DFT results

Within LDA, tetragonal SrTe$_3$ [P$\bar{4}$2$_1$m, No. 113] is found to have a computed E$_g$^dir of 0.829 eV. monoclinic ZnLiKTe$_2$ [C2/m, No. 12] was studied in r²SCAN, where its computed E$_g$^dir equals 1.980 eV. Within LDA, the (11$\bar{2}$0) rhombohedral AlGa$_4$PSb$_4$ surface [R3m, No. 160] (slab thickness = 8.5 Å) is found to have a computed E$_g$^dir of 0.907 eV. the (010) orthorhombic Al$_2$In$_3$As$_4$Sb surface [Imm2, No. 44] (slab thickness = 6.4 Å) was studied in r2SCAN+D3(BJ) (remark: doubtful: the gap is so narrow that the bands may be crossed or inverted), where its computed E$_g$^dir equals 0.846 eV. In experiments on bulk CeTi2O6 (C2/m), the band gap is 2.7 eV. The (11-20) surface of CeTi2O6 [P-31m] (10.1 Å film) was studied in HSE, where its computed E$_g$^dir equals 3.727 eV. Within HISS, K2CdGeO4 [I-4] is found to have a computed E$_g$^dir of 4.909 eV. Within HSE06+D3(BJ), an atomically thin sheet of monoclinic Sn$_3$Ti$_2$S$_4$Se$_6$ [Cm, No. 8] (2-layer) is found to have a computed E$_g$^dir of 1.261 eV. triclinic NaBH$_3$ [P$\bar{1}$, No. 2] was studied in LDA, where its computed E$_g$^dir equals 4.597 eV.